Calculated properties

HSEsol predicts that HfCu3Se2S2 [Cmm2] (remark: doubtful: it relaxed to a cell whose proportions differ from the given one's by over 8%) has a density of states within about 0.4 eV of the Fermi level of 0.395 states/eV per atom and an energy of mixing from HfCu3S4 and HfCu3Se4 in the P-43m structure of -17.08 meV/atom.
SCAN+rVV10 gives HfMg₁₀Zr [C2/m] a density of states within about 0.4 eV of the Fermi level of 0.624 states/eV per atom and an energy of mixing from HfMg5 and ZrMg5 in the Cmmm structure of 0.726 meV/atom.
GGA-PBEsol gives MgPt₂Ta [P4/mmm] a density of states within about 0.4 eV of the Fermi level of 0.408 states/eV per atom.
GGA-PBEsol predicts that Y3Lu3Al2O2 [Fmmm] has a density of states within about 0.4 eV of the Fermi level of 0.562 states/eV per atom, a shear modulus (Hill average) of 56.77 GPa, a Young's modulus (Hill average) of 141.6 GPa, a highest zone-centre vibration of the computed cell of 442.3 cm⁻¹, a Poisson's ratio (Hill average) of 0.247 and a longitudinal speed of sound in a polycrystal of 4.771 km/s.
r2SCAN+D3(BJ) predicts that Se₂V [R-3m] has a density of states within about 0.4 eV of the Fermi level of 0.589 states/eV per atom, a spin polarisation near the Fermi level of 76.90 % and a largest spin moment on one atom of 1.289 μB.
mBEEF gives Ag₃Sn [Pm-3m] a density of states within about 0.4 eV of the Fermi level of 0.317 states/eV per atom.
GGA-PBEsol gives Mo₃NiTa₂ [R-3m] a density of states within about 0.4 eV of the Fermi level of 1.074 states/eV per atom, a shear modulus (Hill average) of 77.22 GPa, a Young's modulus (Hill average) of 209.7 GPa, an elastic constant C11 of 369.5 GPa, an elastic constant C12 of 220.1 GPa and an elastic constant C13 of 156.2 GPa.
r²SCAN gives C₂La₂SiSnY₄ [I4/mmm] a density of states within about 0.4 eV of the Fermi level of 0.455 states/eV per atom and a highest zone-centre vibration of the computed cell of 467.5 cm⁻¹.
r2SCAN+SOC predicts that Nb2Pt [P4/nmm] has a density of states within about 0.4 eV of the Fermi level of 0.782 states/eV per atom.
GGA-PBEsol gives In7N3Sb4 [R3] a density of states within about 0.4 eV of the Fermi level of 0.221 states/eV per atom, a shear modulus (Hill average) of 24.42 GPa, a Young's modulus (Hill average) of 65.30 GPa, an elastic constant C11 of 104.6 GPa, an elastic constant C12 of 44.98 GPa and an elastic constant C13 of 46.48 GPa.
LDA gives Ga₂InMg₂Ru [C2/m] a density of states within about 0.4 eV of the Fermi level of 0.426 states/eV per atom.
HSE gives N₂NbTa [P31m] (remark: doubtful) a density of states within about 0.4 eV of the Fermi level of 0.072 states/eV per atom.
HSE predicts that Nb3Sb [Pm-3n] has a density of states within about 0.4 eV of the Fermi level of 0.425 states/eV per atom.
HSE gives CoLu₆Ni₄Rh [I4/mmm] a density of states within about 0.4 eV of the Fermi level of 0.417 states/eV per atom, a spin polarisation near the Fermi level of 16.42 % and a largest spin moment on one atom of 1.669 μB.
r²SCAN gives Cl₆Cs₂CuPd [I4/mmm] a density of states within about 0.4 eV of the Fermi level of 0.263 states/eV per atom.
In experiments on MnPt (P4/mmm), the ordered moment is 4.3 μB (tetragonal, for Mn, 290 K). WC gives CuAu-I-type MnPt a density of states within about 0.4 eV of the Fermi level of 0.555 states/eV per atom and a largest spin moment on one atom of 3.683 μB.
r²SCAN gives Cd₂InLa₃Mg₃Sc₃ [Imm2] a density of states within about 0.4 eV of the Fermi level of 0.908 states/eV per atom, a highest zone-centre vibration of the computed cell of 219.7 cm⁻¹ and an energy of mixing from MgLaScIn and MgLaScCd in the F-43m structure of -1.974 meV/atom.
GGA-PBEsol gives Cu₂HgSe₂SnTe₂ [C2] a density of states within about 0.4 eV of the Fermi level of 0.154 states/eV per atom, a shear modulus (Hill average) of 19.97 GPa, a Young's modulus (Hill average) of 53.60 GPa, a Poisson's ratio (Hill average) of 0.342, a longitudinal speed of sound in a polycrystal of 3.527 km/s and a transverse speed of sound in a polycrystal of 1.729 km/s.
GGA-PBEsol gives GeMnZn [I4/mmm] a density of states within about 0.4 eV of the Fermi level of 0.455 states/eV per atom, a spin polarisation near the Fermi level of -21.67 %, a highest zone-centre vibration of the computed cell of 286.6 cm⁻¹ and a largest spin moment on one atom of 2.240 μB.
HSE predicts that Al₂Au₂NbV [C2/m] has a density of states within about 0.4 eV of the Fermi level of 0.379 states/eV per atom, a spin polarisation near the Fermi level of -5.82 % and a largest spin moment on one atom of 2.494 μB.
WC predicts that AlB₄Mg [P6/mmm] (SL with (m, n) = (2, 2)) has a density of states within about 0.4 eV of the Fermi level of 0.124 states/eV per atom.
HSE predicts that As₄Cd₃HgSb₄ [R3m] (+4.5% biaxial strain parallel to (0001), zero out-of-plane strain) has a density of states within about 0.4 eV of the Fermi level of 0.298 states/eV per atom and a mean in-plane stress, positive in tension of 2.316 GPa.
GGA-PBEsol gives Au₇Cu₂ [P-31m] a density of states within about 0.4 eV of the Fermi level of 0.273 states/eV per atom and a highest zone-centre vibration of the computed cell of 175.9 cm⁻¹.
HSEsol+SOC predicts that AuBa₈Cu₃ [C2/m] has a density of states within about 0.4 eV of the Fermi level of 0.822 states/eV per atom.